With r²SCAN+U, we obtain for the copper palladium oxide Cu2Pd3O8 (space group Cmmm) a largest local moment of 0.68 Bohr magnetons, a magnetization of 0.00 T, an abs((N_↑ − N_↓)/(N_↑ + N_↓)) at EF of 98 % and a ferromagnetic stabilization energy relative to the lowest competing magnetic order of -19 meV per magnetic atom. With r²SCAN+U, we obtain for NdCrTeO6 (space group P-31c) (remark: 4f moments left out) a largest local moment of 2.43 Bohr magnetons, a magnetization of 0.00 T and a ferromagnetic stabilization energy relative to the lowest competing magnetic order of -5 meV per magnetic atom. With r²SCAN+U, we obtain for the nickel palladium oxide NiPd3O4 (space group Pmmm) a largest local moment of 1.60 Bohr magnetons, a magnetization of 0.00 T, an abs((N_↑ − N_↓)/(N_↑ + N_↓)) at EF of 0.00 % and a ferromagnetic stabilization energy relative to the lowest competing magnetic order of -30.4 meV per magnetic atom. Calculations on FeAlBP3O12 (space group P-3) with r²SCAN+U (remark: the magnetic order is undecided) yield a largest local moment of 4.00 Bohr magnetons, a magnetization of 0.00 T and a ferromagnetic stabilization energy relative to the lowest competing magnetic order of 0.0 meV per magnetic atom. Calculations on CaIn3N4 (space group P-43m) with r²SCAN+rVV10 (remark: the magnetic order is undecided) yield a largest local moment of 0.22 Bohr magnetons, a magnetization of 0.09 T, an abs((N_↑ − N_↓)/(N_↑ + N_↓)) at EF of 100 % and a ferromagnetic stabilization energy relative to the lowest competing magnetic order of 4 meV per magnetic atom. With r2SCAN, we obtain for KSr3Ta4O12 (space group P-6m2) (remark: the magnetic order is undecided) a largest local moment of 0.14 Bohr magnetons, a magnetization of 0.04 T and an abs((N_↑ − N_↓)/(N_↑ + N_↓)) at EF of 31 %. Calculations on the magnesium manganese nitride MgMn3N (space group Pm-3m) with r2SCAN (remark: the magnetic order is undecided) yield a largest local moment of 3.13 Bohr magnetons, a magnetization of 0.00 T, an abs((N_↑ − N_↓)/(N_↑ + N_↓)) at EF of 0.00 % and a ferromagnetic stabilization energy relative to the lowest competing magnetic order of -2 meV per magnetic atom. Calculations on Sr2LaY2Se4I2 (space group I4mm) with r²SCAN+rVV10 (remark: the magnetic order is undecided) yield a largest local moment of 0.12 Bohr magnetons, a magnetization of 0.01 T and an abs((N_↑ − N_↓)/(N_↑ + N_↓)) at EF of 21 %.